Calculated properties

## AlVO₃ in No. 12, spiral order, spins rotating in 120° steps
HSE06 results
net magnetic moment μ: 0.00 Bohr magnetons per atom

## La2NiO4 in Cmce, at 10 GPa
PBEsol results
net magnetic moment μ: 0.08 Bohr magnetons per atom

## W2Cr3N5 in P-6m2
PET-OMat-S (machine-learned potential) results
bulk modulus B0: 189 GPa

## Au₂Pb₅ in No. 166
r2SCAN-L results
calculated bandgap: 0.00 eV

## CrOsCo4Al2 in R-3m
PET-OMat-S (machine-learned potential) results
volume: 12.1 A^3/atom

## V2Rh2In in I4/mmm, on the lattice of Ta2Rh2In
LDA results
calculated bandgap: 0.00 eV

## TaNb2Si6 in C222
HSE06 results
calculated bandgap: 0.00 eV

## RhCu₅ in No. 65
r2SCAN+SOC results
formation energy per atom: 0.01 eV per atom